First-principles data

1. ScGaAl2O6 (space group P-3m1), (10-10) surface, 5.4 Å film: r2SCAN meta-GGA conduction band minimum below the vacuum level 3.84 eV
2. barium copper antimonide (BaCuSb) (space group P63/mmc), (11-20) surface plane, 6.8 Å thick film: r2SCAN meta-GGA valence band maximum below the vacuum level 3.56 eV
3. calcium rhenium oxide (Ca3ReO6) (space group P21/c): r²SCAN+D3(BJ) electronic DOS in a window of about ±0.4 eV centered on the Fermi energy 0.247 states/eV per atom, spin polarization ratio near the Fermi energy 89.47 %, largest local magnetic moment (spin contribution) 0.529 μ_B
4. TlSe-type In0.5Ga0.5Te: r2SCAN meta-GGA lattice parameter a 8.542 Å, cell length c 6.784 Å
5. Au3In3BiSb2 (space group P3m1), (11-20) surface, 9.3 Å film: HSE06 hybrid DFT (remark: doubtful) electronic DOS in a window of about ±0.2 eV centered on the Fermi energy 0.293 states/eV per atom
6. Na2CN2 (sodium carbodiimide) (space group C2/m), (0 1 0) surface plane, 9.9 Å thick film: HISS valence band maximum below the vacuum level 5.46 eV
7. iron copper cadmium oxide (Fe4Cu3CdO12) (space group Im-3), neutral Cu antisite on the Fe site, 40 atoms/cell: GAM electronic DOS in a window of about ±0.4 eV centered on the Fermi energy 0.356 states/eV per atom, spin polarization ratio near the Fermi energy -10.33 %, net μ_spin per cell 22 μ_B, largest local magnetic moment (spin contribution) 3.626 μ_B
8. palladium silver silicide (Pd5AgSi) (space group P4/mmm), Pb replacing Ag, sublattice concentration 1/4: HSE06 hybrid DFT electronic DOS in a window of about ±0.4 eV centered on the Fermi energy 0.288 states/eV per atom